Calculated properties

RuPtNi2Ge4 (space group Pm), -0.75% biaxial strain in the (010) plane | LDA | density of electronic states g(E) within roughly 0.2 eV on either side of the Fermi level: 0.399 states/eV per atom | average of the two in-plane principal stresses (tension taken as positive): -0.996 GPa
Cu3NbTe2S2 (space group Cmm2) | PBEsol | mean atomic volume: 22.5 Å3/atom
LiAg2Sn (space group Pm-3m) | PBEsol | frequency of the highest optical mode at Γ in the computed cell: 408.4 cm^-1
rhombohedral BaTiO3 (space group R3m), +2% biaxial strain in the (0001) plane | GW (G₀W₀@LDA) | calculated electronic band gap: 4.19 eV [measured: unstrained BaTiO3 (tetragonal, P4mm): band gap 3.2 eV]
Pd5AlI2, sheet, +1.5% uniaxial strain in its plane, at right angles to a shortest lattice vector | PBEsol | avg. NN distance rNN: 2.664 Å | vertical height h between the lowest and highest atoms: 7.103 Å | minimum distance from Pd to its nearest neighbors: 2.648 Å | longest Pd–neighbour distance in the first coordination sphere: 2.860 Å | in-plane transverse strain: -0.285 %
MgZn4O5 (space group C2/m), +2.25% uniaxial strain along [001] | r2SCAN (remark: doubtful) | harmonic mean of the directional hole effective masses: 0.901 mₑ
B20 cobalt monosilicide (space group P213) | PBEsol | mean atomic volume: 10.6 Å3/atom
MgZnSbI (space group P3m1) | LDA | lowest zone-center optical phonon frequency (negative if imaginary): 19.01 cm^-1
Mn3NiP (space group P4/mmm) | PBEsol (remark: not the ground state) | formation enthalpy: 0.37 eV/atom
PdCoB2 (space group Pmn21) | PET-OMat-S (machine-learned potential) | incompressibility: 236 GPa
PbSnSb2 (space group R3m) | PBE+D3(BJ) | formation enthalpy: 0.18 eV/atom
Ti2TaMoSi4 (space group Pmm2) | LDA | mean atomic volume: 14.5 Å3/atom